Computed values

PET-MAD-S 1.6 (machine-learned potential) gives Ga4Al2SbP2N3 [Pm] (remark: doubtful: the cell and its end members may not have kept one structure) a mixing enthalpy with respect to Pm Ga₄Al₂P₃N₃ and Pm Ga₄Al₂Sb₃N₃ of 88.22 meV per atom.